DFT results

[DFT-r2SCAN] Ni solute at the Σ9 (221)[1-10] STGB in fcc Rh, substitutional at Rh site, 2.31 solute atoms/nm²: shortest nickel-rhodium distance = 2.59 angstrom, net atomic charge of the Ni solute from Bader analysis = 0.26 e, additional expansion perpendicular to the boundary plane vs. the clean boundary = -0.04 angstrom